Simulation summary

compound	space group	method	formation enthalpy [eV atom⁻¹]
HfTiCoSi2	I-4m2	PET-OMat-S (machine-learned potential)	-0.6
HfTiVN3	P3m1	PBEsol	-1.7